Relaxed structures from a DFT study of interstitial O near the interface of amorphous HfO2 on amorphous Al2O3

They can include metastable forms and reference structures, such as a clean host or a free molecule. Learned potentials proposed many of the starting structures, and made any amorphous part.

A periodic cell (Al52Hf40O159), relaxed in r2SCAN:
251
Lattice="11 0 0 0 11 0 0 0 23.3476" pbc="T T T"
Al 7.793 5.747 0.001
Al 3.315 7.176 0.013
O 0.762 4.53 0.149
Hf 0.057 6.568 0.246
Hf 1.198 9.513 0.332
Hf 4.701 2.312 0.434
O 2.426 0.181 0.531
O 9.678 3.099 0.512
O 3.764 5.466 0.522
O 7.123 7.263 0.649
Hf 8.177 1.86 0.806
Hf 4.52 10.005 0.97
O 10.054 8.239 1.148
Hf 8.071 8.958 1.079
O 1.752 7.618 1.165
O 4.429 7.839 1.321
O 8.602 10.994 1.468
O 7.491 4.973 1.594
O 0.993 1.948 1.674
Hf 5.368 5.833 1.837
O 6.319 9.838 1.796
O 5.071 3.769 1.946
O 4.41 1.162 2.005
O 10.195 5.65 2.017
Hf 0.078 3.78 2.145
O 0.884 9.87 2.346
O 7.062 1.772 2.604
Hf 2.346 0.727 2.747
O 3.443 9.938 2.658
O 1.657 4.415 3.033
Hf 2.895 7.996 3.059
Hf 10.664 8.344 3.144
O 8.446 9.039 3.163
Hf 8.441 5.263 3.338
O 3.91 6.282 3.31
Hf 7.382 10.902 3.366
O 9.55 3.48 3.532
O 6.598 6.455 3.492
Hf 5.284 2.631 3.641
O 1.174 7.181 3.691
O 3.468 1.838 4.121
O 9.426 6.965 4.177
O 7.085 3.96 4.339
O 1.25 0.853 4.433
O 8.971 0.556 4.475
O 4.506 4.228 4.586
Hf 2.606 5.154 4.593
Hf 7.466 7.93 4.721
O 6.353 9.738 4.711
Hf 8.396 2.503 5.042
O 3.201 8.481 4.96
O 10.773 9.152 4.98
O 6.454 1.534 5.109
Hf 10.765 0.102 5.483
O 1.885 3.514 5.554
Hf 5.729 5.543 5.603
O 7.761 6.033 5.731
O 5.758 7.566 5.85
O 4.152 0.23 6.033
O 1.339 6.051 6.042
Hf 4.633 9.26 5.997
Hf 2.622 1.627 6.077
O 10.06 5.08 6.123
Hf 10.533 7.174 6.082
O 10.286 2.078 6.184
O 8.579 8.592 6.218
O 3.826 5.806 6.488
O 1.412 0.015 6.824
O 4.315 2.777 6.92
O 8.107 3.172 6.896
Hf 0.635 4.126 7.014
Hf 5.647 1.208 7.114
O 0.918 8.195 7.319
O 7.731 0.806 7.445
O 9.9 10.61 7.414
O 6.285 5 7.49
Hf 8.42 5.106 7.48
Hf 2.569 6.934 7.647
Hf 7.921 9.819 7.572
O 5.875 10.099 7.645
O 1.6 2.429 7.821
O 3.699 8.684 7.824
O 9.592 6.907 7.857
Hf 9.405 1.794 8.075
O 10.059 3.805 8.428
O 1.476 5.348 8.408
Hf 0.649 9.925 8.35
Hf 4.846 4.032 8.527
O 3.861 0.777 8.626
O 5.986 2.335 8.802
O 4.099 5.904 9.264
O 10.994 0.825 9.354
O 8.389 9.204 9.354
Hf 4.291 9.925 9.383
Hf 2.225 1.649 9.586
O 8.352 5.471 9.55
O 3.172 3.517 9.657
O 2.126 10.339 9.728
O 2.25 7.316 9.943
Hf 9.431 7.326 9.861
O 10.994 8.679 9.923
O 8.814 2.183 9.981
O 5.788 8.434 9.989
Hf 2.185 5.224 10.287
O 5.907 10.936 10.326
Hf 9.559 4.042 10.517
O 0.763 3.808 10.553
O 5.666 3.984 10.559
Hf 5.639 1.877 10.764
Hf 4.504 7.151 10.838
O 10.509 6.043 11.012
Hf 7.254 9.583 11.053
O 3.758 1.505 11.204
O 3.652 8.983 11.217
Hf 10.236 0.818 11.274
Hf 1.541 8.892 11.341
O 8.368 7.846 11.496
O 1.315 1.467 11.565
O 8.35 0.168 11.739
Al 6.466 4.769 11.848
O 3.218 5.948 12.012
O 6.125 6.489 12.026
O 10.153 2.688 12.088
O 8.167 4.426 12.095
O 0.038 10.122 12.109
Al 0.865 3.178 12.214
O 6.583 1.894 12.538
Al 2.788 1.243 12.702
Al 10.762 6.287 12.762
O 1.134 7.455 12.815
Al 7.471 7.323 12.978
O 6.822 9.102 12.988
O 0.612 4.766 13.099
O 2.17 10.51 13.231
Al 8.172 1.277 13.287
O 2.243 2.93 13.347
O 5.684 4.053 13.323
O 4.296 0.702 13.621
O 9.094 6.321 13.56
Al 2.766 6.636 13.634
O 9.865 0.727 13.684
Al 0.384 10.684 13.884
Al 8.476 4.535 13.964
O 3.563 8.239 13.984
Al 5.685 1.639 14.108
O 6.679 4.699 14.244
O 8.641 2.79 14.265
Al 3.63 10.074 14.255
O 7.042 0.502 14.523
O 4.335 5.913 14.547
Al 1.506 4.119 14.665
O 6.76 7.335 14.736
Al 6.842 9.736 14.655
O 0.886 1.227 14.906
Al 10.232 2.114 14.917
Al 4.896 7.565 15.035
O 1.919 5.872 15.058
Al 5.19 4.546 15.213
O 10.853 9.644 15.21
O 10.82 3.822 15.345
O 5.196 9.524 15.309
O 5.219 2.716 15.488
O 8.235 9.198 15.612
O 8.445 5.208 15.813
O 3.145 10.885 15.777
Al 8.205 7.324 15.893
Al 2.231 1.394 16.024
O 2.434 3.255 15.973
O 9.976 7.095 16.22
O 9.666 1.227 16.332
Al 9.319 10.433 16.363
Al 10.252 5.205 16.454
Al 0.058 8.466 16.505
O 4.262 7.368 16.691
Al 2.304 6.29 16.801
O 5.798 4.896 16.912
Al 4.344 10.316 17.028
Al 5.533 2.349 17.241
O 1.621 7.939 17.157
Al 7.588 4.695 17.318
O 0.753 5.515 17.345
O 7.261 2.87 17.393
O 5.374 0.671 17.55
O 7.332 7.171 17.469
O 8.018 0.009 17.606
Al 8.542 1.681 17.577
O 10.346 9.705 17.633
O 2.525 1.588 17.735
Al 2.547 3.423 17.78
Al 5.587 7.612 17.816
O 3.202 5.189 17.905
O 9.629 4.408 17.967
O 5.483 9.313 18.03
O 2.934 10.1 18.19
O 4.416 3.167 18.452
Al 4.903 4.982 18.494
Al 6.775 10.353 18.644
Al 2.111 8.679 18.688
O 1.186 3.553 18.952
Al 0.179 5.047 19.02
O 9.159 2.078 19.148
O 7.62 5.16 19.058
Al 2.689 0.534 19.244
O 5.308 6.593 19.191
Al 10.69 10.395 19.232
Al 7.991 7.033 19.258
O 0.856 0.66 19.524
O 9.704 6.963 19.515
O 7.594 8.93 19.464
Al 8.827 3.878 19.584
O 0.687 9.019 19.688
O 3.063 7.941 19.941
O 1.108 6.281 19.956
O 6.709 0.468 20.115
Al 0.995 2.318 20.2
O 2.746 2.001 20.306
O 5.36 4.46 20.296
Al 3.974 3.223 20.402
O 9.458 10.801 20.398
Al 8.276 1.306 20.535
Al -0.001 7.588 20.46
O 3.791 10.666 20.526
O 10.279 4.259 20.55
Al 2.686 6.333 20.773
O 7.845 3.076 20.859
Al 5.734 6.128 20.995
O 7.26 7.039 20.989
O 2.979 4.554 21.114
Al 3.985 8.914 21.139
Al 7.247 8.784 21.178
Al 5.288 0.337 21.263
O 5.071 2.271 21.436
Al 6.393 3.523 21.649
O 5.66 9.408 21.564
O 4.325 6.993 21.72
O 0.48 2.431 21.911
Al 9.548 10.651 22.142
O 0.081 8.116 22.175
O 8.491 1.042 22.312
Al 10.383 3.893 22.35
O 6.411 5.136 22.419
O 1.942 6.369 22.423
O 8.387 9.334 22.431
O 9.451 5.565 22.724
O 3.118 8.989 22.776
Al 2.511 4.585 22.895
O 0.087 10.977 22.891
O 5.179 0.421 23.042
O 2.831 2.822 23.228
Al 1.354 1.57 23.28
O 6.633 2.755 23.3

A periodic cell (Al52Hf40O159), relaxed in r2SCAN:
251
Lattice="11 0 0 0 11 0 0 0 23.3476" pbc="T T T"
Al 3.354 7.148 -0.001
O 0.791 4.509 0.141
Hf 0.093 6.55 0.242
Hf 1.228 9.485 0.338
O 2.45 0.155 0.535
Hf 4.726 2.314 0.457
O 9.704 3.078 0.494
O 3.805 5.44 0.513
O 7.164 7.255 0.635
Hf 8.197 1.85 0.803
Hf 4.548 9.979 0.942
Hf 8.104 8.942 1.066
O 1.793 7.59 1.155
O 10.102 8.24 1.154
O 4.462 7.82 1.313
O 8.629 10.991 1.472
O 7.508 4.969 1.566
O 1.017 1.929 1.677
O 6.349 9.827 1.777
Hf 5.384 5.837 1.864
O 4.418 1.192 2.035
O 5.097 3.78 1.981
O 10.224 5.653 2.015
Hf 0.095 3.761 2.141
O 0.944 9.819 2.371
O 7.077 1.767 2.637
O 3.494 9.947 2.633
Hf 2.37 0.719 2.767
O 1.669 4.404 3.031
Hf 2.92 8.024 3.067
Hf 10.689 8.311 3.166
O 8.464 9.025 3.163
Hf 8.455 5.268 3.296
O 3.927 6.302 3.331
Hf 7.413 10.884 3.351
O 9.559 3.483 3.518
O 6.635 6.474 3.495
Hf 5.285 2.642 3.684
O 1.222 7.155 3.696
O 3.47 1.852 4.162
O 9.42 6.951 4.209
O 1.248 0.873 4.438
O 7.117 4.02 4.351
O 8.945 0.583 4.512
O 4.502 4.247 4.63
Hf 2.571 5.198 4.598
Hf 7.452 7.952 4.749
O 6.386 9.786 4.746
O 3.199 8.6 4.95
O 10.777 9.167 4.977
Hf 8.376 2.543 5.071
O 6.43 1.647 5.219
Hf 10.755 0.129 5.483
O 1.879 3.55 5.576
Hf 5.694 5.576 5.675
O 5.718 7.622 5.844
O 7.699 6.114 5.859
O 4.19 0.321 6.047
Hf 2.62 1.67 6.143
O 1.267 6.067 6.057
Hf 10.446 7.195 6.133
Hf 4.607 9.323 6.07
O 10.252 2.12 6.202
O 9.979 5.102 6.158
O 8.585 8.627 6.238
O 3.766 5.941 6.414
O 1.385 0.06 6.839
O 8.055 3.2 6.941
O 4.3 2.901 7.037
Hf 0.587 4.169 7.011
Hf 5.622 1.325 7.244
O 0.858 8.202 7.356
O 9.866 10.664 7.403
O 7.687 0.879 7.607
O 6.205 5.038 7.575
Hf 8.359 5.111 7.564
Hf 7.885 9.885 7.577
Hf 2.55 6.966 7.651
O 5.838 10.188 7.695
O 1.547 2.489 7.83
O 9.51 6.916 7.905
O 3.638 8.749 7.875
Hf 9.399 1.844 8.113
O 10.041 3.838 8.45
O 1.439 5.382 8.431
Hf 0.606 9.947 8.357
O 3.739 0.845 8.507
Hf 4.791 4.127 8.732
O 5.881 2.427 9.033
O 3.959 6.003 9.21
O 10.953 0.857 9.364
O 8.342 9.276 9.352
Hf 4.238 10.098 9.482
Hf 2.112 1.68 9.6
O 8.354 5.426 9.644
O 2.056 10.375 9.732
O 3.069 3.553 9.799
Hf 9.399 7.348 9.877
O 10.925 8.746 9.934
O 5.687 8.524 9.96
O 8.849 2.228 10.061
O 2.181 7.344 10.118
O 5.843 0.068 10.429
Hf 1.965 5.284 10.355
O 0.663 3.711 10.57
Hf 9.563 4.065 10.604
O 5.48 4.2 10.82
Hf 4.409 7.254 10.794
O 10.658 6.089 10.895
Hf 5.453 2.1 11.015
Hf 7.156 9.632 11.037
O 3.622 1.254 11.082
Hf 10.171 0.817 11.287
O 3.585 9.069 11.253
O 8.147 7.757 11.358
Hf 1.466 8.92 11.382
O 1.247 1.415 11.596
O 8.317 0.144 11.807
O 3.301 5.773 12.023
O 5.818 6.576 12.143
O 10.934 10.11 12.13
O 10.139 2.599 12.236
Al 0.84 3.125 12.257
O 9.123 4.854 12.546
O 6.696 1.922 12.568
Al 5.154 4.895 12.571
Al 2.751 1.092 12.655
Al 10.483 6.173 12.75
O 0.99 7.404 12.786
O 4.664 3.075 12.938
Al 7.33 7.326 12.923
O 0.82 4.819 13.036
O 6.76 9.102 12.958
O 2.09 10.36 13.207
Al 8.117 1.135 13.42
O 2.218 2.777 13.388
O 4.258 0.517 13.52
Al 2.456 6.57 13.495
O 9.008 6.992 13.727
O 9.787 0.584 13.823
O 6.604 4.496 13.8
O 3.469 8.035 13.911
Al 0.322 10.589 13.9
Al 5.52 1.663 13.996
Al 8.316 4.297 14.036
Al 3.593 9.927 14.207
O 4.482 5.569 14.307
O 8.582 2.621 14.402
O 6.867 0.432 14.52
Al 1.584 4.062 14.676
O 6.654 7.267 14.707
Al 6.758 9.664 14.653
O 0.901 1.157 14.856
Al 10.238 2.038 14.93
Al 4.837 7.329 14.865
O 2.043 5.794 15.064
Al 5.475 4.401 15.187
O 5.088 9.39 15.236
O 10.874 3.763 15.266
O 10.883 9.567 15.259
O 5.3 2.632 15.52
Al 8.358 7.255 15.555
O 8.21 9.166 15.571
O 8.51 5.117 15.679
O 3.134 10.816 15.725
Al 2.243 1.323 16.007
O 2.451 3.165 15.975
O 10.067 6.994 16.199
O 9.791 1.167 16.403
Al 10.332 5.148 16.395
Al 9.328 10.362 16.36
O 4.273 7.111 16.545
Al 0.092 8.38 16.543
Al 2.424 6.229 16.798
O 5.902 4.872 16.869
Al 4.364 10.213 16.941
O 1.676 7.861 17.168
Al 5.634 2.239 17.25
Al 7.697 4.816 17.314
O 0.837 5.42 17.309
O 7.474 6.979 17.334
O 7.33 2.862 17.421
O 5.413 0.548 17.565
Al 8.605 1.658 17.575
Al 5.69 7.447 17.605
O 8.036 10.995 17.574
O 2.571 1.507 17.716
O 10.339 9.614 17.652
Al 2.601 3.342 17.772
O 5.552 9.158 17.826
O 9.637 4.425 17.919
O 3.255 5.099 17.943
O 3 10.024 18.161
O 4.499 3.084 18.42
Al 4.976 4.903 18.459
Al 6.732 10.316 18.541
Al 2.159 8.623 18.685
O 1.208 3.473 18.928
Al 0.239 4.985 18.989
O 7.672 5.142 19.098
O 5.404 6.549 19.081
Al 2.744 0.467 19.218
O 9.226 2.045 19.153
Al 8.019 7.035 19.204
Al 10.721 10.335 19.227
O 7.572 8.905 19.389
O 0.906 0.588 19.514
O 9.724 7.003 19.505
Al 8.849 3.837 19.572
O 0.745 8.977 19.688
O 1.135 6.235 19.938
O 3.115 7.881 19.925
O 6.73 0.411 20.084
Al 1.037 2.245 20.185
O 2.794 1.951 20.273
O 5.376 4.437 20.262
Al 4.01 3.185 20.384
O 9.489 10.756 20.393
Al 8.295 1.258 20.51
O 10.302 4.246 20.524
Al 0.039 7.552 20.457
O 3.839 10.613 20.501
O 7.859 3.023 20.831
Al 2.724 6.281 20.753
Al 5.793 6.11 20.928
O 7.296 7.05 20.955
O 3.005 4.505 21.109
Al 7.282 8.793 21.127
Al 4.035 8.862 21.127
Al 5.32 0.311 21.257
O 5.108 2.246 21.421
Al 6.423 3.495 21.631
O 5.696 9.391 21.581
O 4.38 6.955 21.691
O 0.516 2.402 21.894
Al 9.577 10.635 22.14
O 0.119 8.087 22.173
O 8.51 1.021 22.305
Al 10.418 3.874 22.328
O 6.472 5.118 22.355
O 1.985 6.34 22.406
O 8.415 9.317 22.415
O 9.488 5.548 22.716
O 3.153 8.957 22.76
Al 2.543 4.559 22.888
O 0.112 10.954 22.902
O 5.188 0.423 23.043
O 2.857 2.797 23.232
Al 1.379 1.544 23.282
O 6.654 2.752 23.303
Al 7.818 5.741 23.314

A periodic cell (Al52Hf40O159, charge +2), relaxed in r2SCAN:
251
Lattice="11 0 0 0 11 0 0 0 23.3476" pbc="T T T"
Al 3.323 7.163 0.019
O 0.77 4.517 0.147
Hf 0.067 6.555 0.243
Hf 1.207 9.499 0.338
Hf 4.701 2.301 0.443
O 2.433 0.165 0.542
O 9.684 3.084 0.509
O 3.776 5.454 0.528
O 7.127 7.26 0.636
Hf 8.18 1.852 0.811
Hf 4.527 9.993 0.973
Hf 8.078 8.947 1.089
O 1.76 7.605 1.173
O 10.066 8.232 1.156
O 4.436 7.83 1.33
O 8.601 10.992 1.485
O 7.491 4.968 1.56
O 0.997 1.929 1.674
Hf 5.377 5.83 1.838
O 6.325 9.829 1.807
O 4.409 1.168 2.024
O 5.08 3.769 1.964
O 10.207 5.647 2.014
Hf 0.089 3.756 2.136
O 0.9 9.851 2.363
O 7.069 1.78 2.632
O 3.458 9.936 2.661
Hf 2.341 0.709 2.753
O 1.669 4.396 3.017
Hf 2.918 7.998 3.066
Hf 10.681 8.322 3.145
O 8.459 9.039 3.172
Hf 8.458 5.26 3.276
O 3.932 6.28 3.329
Hf 7.397 10.901 3.365
O 9.549 3.478 3.515
O 6.626 6.453 3.501
Hf 5.279 2.619 3.651
O 1.204 7.159 3.695
O 3.475 1.817 4.152
O 9.407 6.949 4.188
O 1.24 0.872 4.437
O 7.11 4.02 4.37
O 8.956 0.58 4.5
O 4.494 4.211 4.608
Hf 2.579 5.171 4.58
Hf 7.46 7.944 4.718
O 6.368 9.76 4.742
O 3.204 8.522 4.969
O 10.773 9.157 4.97
Hf 8.389 2.539 5.059
O 6.441 1.593 5.16
Hf 10.749 0.112 5.47
O 1.881 3.521 5.561
Hf 5.703 5.542 5.625
O 5.746 7.58 5.847
O 7.721 6.12 5.854
O 1.267 6.035 6.025
Hf 4.632 9.279 6.032
O 4.172 0.265 6.054
Hf 2.611 1.643 6.097
O 9.975 5.08 6.115
Hf 10.478 7.195 6.098
O 10.274 2.109 6.195
O 8.59 8.609 6.215
O 3.779 5.893 6.391
O 1.401 0.046 6.821
O 8.063 3.177 6.93
O 4.323 2.837 6.989
Hf 0.575 4.125 6.979
Hf 5.656 1.254 7.16
O 0.899 8.213 7.303
O 9.885 10.623 7.41
O 7.713 0.811 7.508
O 6.231 5.018 7.533
Hf 8.386 5.108 7.542
Hf 2.535 6.937 7.606
Hf 7.909 9.821 7.577
O 5.857 10.122 7.686
O 1.569 2.449 7.827
O 9.587 6.915 7.88
O 3.687 8.687 7.862
Hf 9.399 1.797 8.086
Hf 0.64 9.946 8.341
O 10.033 3.809 8.423
O 1.397 5.376 8.384
O 3.831 0.82 8.597
Hf 4.848 4.03 8.639
O 5.976 2.345 8.908
O 3.979 5.903 9.186
O 10.961 0.831 9.371
O 8.332 9.159 9.357
Hf 4.266 9.999 9.397
Hf 2.164 1.674 9.615
O 8.384 5.494 9.596
O 3.134 3.534 9.694
O 2.1 10.393 9.713
Hf 9.47 7.331 9.884
O 10.995 8.71 9.909
O 8.821 2.179 10.004
O 2.204 7.354 9.967
O 5.739 8.431 10.091
Hf 2.044 5.21 10.262
O 5.884 10.943 10.379
O 0.75 3.683 10.528
Hf 9.569 4.016 10.534
Hf 4.269 7.214 10.722
O 5.651 3.987 10.751
Hf 5.639 1.883 10.866
O 10.637 6.005 10.965
Hf 7.236 9.567 11.076
O 3.739 1.476 11.196
O 3.568 9.071 11.215
Hf 10.162 0.831 11.296
Hf 1.484 8.964 11.372
O 1.295 1.411 11.585
O 8.649 8.022 11.602
O 8.22 0.269 11.771
O 6.743 6.507 11.867
O 3.042 5.96 11.97
O 10.173 2.659 12.146
O 8.283 4.347 12.087
Al 6.545 4.7 12.062
O 10.956 10.132 12.121
Al 0.884 3.126 12.229
O 5.345 6.353 12.286
Al 2.767 1.183 12.696
O 6.47 2.1 12.707
Al 10.793 6.248 12.739
O 1.088 7.489 12.85
O 6.891 9.076 13.022
O 0.685 4.748 13.078
Al 7.771 7.432 13.074
O 2.118 10.442 13.218
Al 8.121 1.325 13.345
O 2.271 2.875 13.349
O 4.269 0.608 13.607
O 9.169 6.292 13.572
Al 2.659 6.653 13.589
O 9.799 0.703 13.721
O 6.587 4.582 13.862
Al 0.33 10.67 13.891
Al 8.387 4.518 13.989
O 3.537 8.176 13.984
Al 5.62 1.534 14.185
Al 3.584 10 14.248
O 8.63 2.79 14.335
O 7.011 0.475 14.537
O 4.365 5.816 14.499
Al 1.552 4.068 14.658
O 6.812 7.265 14.727
Al 6.845 9.719 14.68
O 0.871 1.197 14.884
Al 10.225 2.1 14.93
Al 4.932 7.522 14.962
O 1.982 5.833 15.06
Al 5.41 4.558 15.153
O 10.839 9.62 15.225
O 10.853 3.808 15.33
O 5.187 9.463 15.275
O 5.23 2.758 15.418
O 8.24 9.162 15.618
O 8.438 5.184 15.801
O 3.107 10.823 15.765
Al 8.215 7.294 15.935
Al 2.202 1.345 16.028
O 2.424 3.196 15.977
O 9.99 7.064 16.227
O 9.689 1.201 16.355
Al 10.261 5.176 16.424
Al 9.341 10.403 16.361
Al 0.07 8.44 16.516
O 4.317 7.284 16.628
Al 2.326 6.261 16.803
O 5.869 4.877 16.884
Al 4.342 10.298 17.009
Al 5.532 2.355 17.191
O 1.646 7.91 17.156
Al 7.648 4.639 17.329
O 0.753 5.501 17.338
O 5.35 0.677 17.406
O 7.267 2.833 17.377
O 7.359 7.158 17.498
Al 8.537 1.637 17.579
O 10.354 9.671 17.645
O 8.022 10.965 17.599
O 2.511 1.546 17.736
Al 2.56 3.382 17.772
Al 5.609 7.589 17.794
O 9.608 4.384 17.945
O 3.214 5.163 17.893
O 5.505 9.299 18.005
O 2.954 10.072 18.195
O 4.427 3.148 18.415
Al 4.921 4.958 18.459
Al 2.118 8.656 18.697
Al 6.827 10.28 18.665
O 1.183 3.55 18.932
Al 0.176 5.062 19.033
O 9.157 2.05 19.148
O 7.651 5.127 19.067
Al 2.686 0.515 19.246
O 5.325 6.569 19.167
Al 10.696 10.376 19.241
Al 8.02 7.006 19.274
O 0.858 0.643 19.536
O 9.742 6.89 19.507
O 7.633 8.886 19.489
Al 8.844 3.831 19.602
O 0.694 8.997 19.691
O 3.086 7.926 19.938
O 1.138 6.272 19.954
O 6.709 0.442 20.089
Al 0.987 2.312 20.193
O 2.749 2.007 20.278
O 5.383 4.435 20.263
Al 3.991 3.213 20.392
O 9.459 10.779 20.403
Al 8.275 1.275 20.541
O 10.298 4.233 20.542
Al 0.018 7.565 20.467
O 3.787 10.661 20.529
Al 2.711 6.321 20.778
O 7.86 3.048 20.875
Al 5.736 6.102 20.983
O 7.276 7.002 20.998
O 3.008 4.544 21.116
Al 3.992 8.9 21.144
Al 7.256 8.749 21.204
Al 5.295 0.325 21.259
O 5.08 2.252 21.422
O 5.669 9.398 21.548
Al 6.401 3.497 21.65
O 4.34 6.979 21.718
O 0.488 2.416 21.909
Al 9.555 10.635 22.149
O 0.087 8.1 22.176
O 8.482 1.015 22.321
Al 10.393 3.877 22.352
O 6.404 5.112 22.405
O 1.955 6.355 22.424
O 8.398 9.314 22.442
O 9.461 5.552 22.715
O 3.127 8.973 22.779
Al 2.523 4.571 22.897
O 0.094 10.964 22.898
O 5.173 0.41 23.042
O 2.836 2.806 23.225
Al 1.358 1.55 23.278
O 6.629 2.739 23.307
Al 7.791 5.749 23.309
